| Crystal | Space group | System | Functional | Remark | Result |
|---|---|---|---|---|---|
| (1 1 0)-oriented Ag1 In1 La1 Mg1 surface | F-43m | 12.9 Å film | r²SCAN+SOC | - | average DOS within approximately ±0.2 eV of the Fermi level 0.522 states/eV per atom |
| Cu1 Fe1 Sb1 | - | slab model of the (100) surface, about 8 Å thick, with Ag for the outermost Cu | GGA-PBEsol | - | average DOS within approximately ±0.2 eV of the Fermi level 0.702 states/eV per atom; spin polarization near E_F -25.28 %; maximum spin magnetic moment on a single atom 2.331 μ_B |
| (11-20)-oriented Hf2 N4 Nb1 Zr1 surface | P-6m2 | 7.7 Å film | HSE | - | average DOS within approximately ±0.2 eV of the Fermi level 0.262 states/eV per atom |
| YHf5N6 | C2/m | (010) surface, 9.6 Å film | HSEsol | - | average DOS within approximately ±0.2 eV of the Fermi level 0.336 states/eV per atom |
| Ba2 Mo1 O4 | I4/mmm | - | DFT-LDA | - | average DOS within approximately ±0.2 eV of the Fermi level 0.415 states/eV per atom |
| Au5Ag6Cu | Immm | (001) surface, 6.0 Å film | HSE | doubtful | average DOS within approximately ±0.2 eV of the Fermi level 0.303 states/eV per atom |
| Co1 Ge2 Ho1 | Cmcm | - | r²SCAN | - | average DOS within approximately ±0.2 eV of the Fermi level 0.856 states/eV per atom; spin polarization near E_F -48.34 %; maximum spin magnetic moment on a single atom 3.778 μ_B |
| (1 0 0)-oriented Co4 Ge6 Zr1 surface | I-42m | 9.2 Å film | GGA-PBEsol | - | average DOS within approximately ±0.2 eV of the Fermi level 0.687 states/eV per atom |